compound & space group & case & method & remark & result \\
\hline
cobalt & Fm$\bar{3}$m, cubic & Br interstitial, ferromagnetic, another low site, Br takes a site of Co and pushes that atom out, Br next to 9 Co, host Co displaced off the lattice sites, 0.48 Å from the nearest ideal Co site & PBEsol on rescaled RPBE geometries & not checked against measurements; the small cell strains the interstitial, raising its energy & ΔE above RPBE's most stable configuration (Br with 6 nearest-neighbour Co, host Co off its lattice sites), no ZPE 0.17 eV \\
rhodium silicide & Pnma, orthorhombic & P interstitial, another low site, P takes a site of Si and pushes that atom out, P next to 6 Rh and 1 Si, host Si displaced off the lattice sites, 0.21 Å from the nearest ideal Si site & PBEsol on rescaled r2SCAN geometries & not checked against measurements; the lowest interstitial has a host atom off its site, which may take a high barrier to reach & ZPE-uncorrected site energy measured from the r2SCAN-preferred phosphorus site (coordination of 6 Rh and 2 Si, host silicon displaced off the lattice sites) 0.11 eV \\
tungsten carbide & P$\bar{6}$m2, hexagonal & Br interstitial, another low site, Br takes a site of C and pushes that atom out, Br next to 6 W and 9 C, host C displaced off the lattice sites, 0.07 Å from the nearest ideal C site & RPBE on rescaled r2SCAN geometries & not checked against measurements; the small cell strains the interstitial, raising its energy & ZPE-uncorrected site energy measured from the r2SCAN-preferred bromine site (coordination of 6 W and 9 C, host carbon displaced off the lattice sites) 0.13 eV \\
N$_3$Nb$_4$ & I4/mmm, tetragonal & F interstitial, another low site, F next to 6 Nb and 5 N, 1.90 Å from the nearest ideal Nb site & PBEsol on rescaled r2SCAN geometries & not checked against measurements; the lowest interstitial has a host atom off its site, which may take a high barrier to reach & ZPE-uncorrected site energy measured from the r2SCAN-preferred fluorine site (coordination of 6 Nb and 6 N, host nitrogen displaced off the lattice sites) 0.24 eV \\
molybdenum mononitride & Pnma, orthorhombic & P interstitial, another low site, P takes a site of N and pushes that atom out, P next to 6 Mo and 7 N, host N displaced off the lattice sites, 0.07 Å from the nearest ideal N site & r2SCAN meta-GGA & not checked against measurements; the small cell strains the interstitial, raising its energy & ZPE-uncorrected site energy measured from the r2SCAN-preferred phosphorus site (coordination of 6 Mo and 7 N, host nitrogen displaced off the lattice sites) 0.03 eV \\